Simulation summary

Cr3GaB4 [Pmmm], +3.6% biaxial strain in the (001) plane by PBE+rVV10L → volume 9 Å³ per atom
GaAl2As3 [No. 44], ε_biax = +1% in the (001) plane by PBEsol → longest distance from As to its first shell of neighbours 2.476 Å, strain normal to the (001) plane -1.001 %